Calculated properties

Compound	Symmetry	experiment	Theory	Result
VZr<sub>3</sub>Se<sub>6</sub>	R-3, rhombohedral	-	r2SCAN meta-GGA	partial DOS of Zr 4d states at E<sub>F</sub> per eV and Zr atom 0.93; partial DOS of V 3d states at E<sub>F</sub> per eV and V atom 0.42; partial DOS of Se 4p states at E<sub>F</sub> per eV and Se atom 0.092
Pb<sub>2</sub>ZrTiO<sub>6</sub> (PZT 50/50)	P4mm, tetragonal	PbZr0.5Ti0.5O3 (alloy): shear modulus = 30 GPa (ceramic, sample possibly porous), bulk modulus = 76 GPa (ceramic, sample possibly porous)	r2SCAN meta-GGA	shear modulus μ 47.0 GPa; Young's modulus of elasticity 123 GPa; Poisson's coefficient ν 0.31; mass density 7.82 g cm⁻³; hydrostatic bulk modulus 95.7 GPa; Ranganathan–Ostoja-Starzewski anisotropy index 1.7